DFT-r2SCAN gives Mg6Cu16Si7 (Fm-3m) an elastic tensor component C11 of 195 GPa, an elastic tensor component C12 of 86.6 GPa and an elastic tensor component C44 of 72.9 GPa.
DFT-r2SCAN predicts that AlScB4 (#65) has an elastic tensor component C11 of 557 GPa, an elastic tensor component C12 of 67.4 GPa, an elastic tensor component C13 of 29.4 GPa, an elastic tensor component C22 of 536 GPa, an elastic tensor component C23 of 42.0 GPa and an elastic tensor component C33 of 387 GPa.
DFT-r2SCAN predicts that gamma-TiH (#131) has an elastic tensor component C11 of 239 GPa, an elastic tensor component C12 of 61.3 GPa, an elastic tensor component C13 of 98.4 GPa, an elastic tensor component C33 of 242 GPa, an elastic tensor component C44 of 71.9 GPa and an elastic tensor component C66 of 7.7 GPa.
r2SCAN+rVV10 predicts that C14H10N2O4PtS4 (#2) has an elastic tensor component C45 of -16.4 GPa, an elastic tensor component C46 of -3.9 GPa and an elastic tensor component C56 of 12.0 GPa.